DFT results

We ran LAK on r²SCAN geometries on an O atom (bonded to 1 In, 1 Ga and 1 Zn; 3.97 Å from the defect) at an O vacancy holding one H (charge +1; as H on metal; the missing O was bonded to 1 In, 1 Ga and 1 Zn; nearest metals In at 2.0 Å, Zn at 2.0 Å, Ga at 3.4 Å, In at 3.6 Å and Zn at 4.1 Å) in amorphous InGaZnO4 of low density (4.75 g/cm³) (remark: such values missed their lab check; a learned potential made the glass) and found that its quadrupole coupling C_Q of ¹⁷O is -5.43 MHz.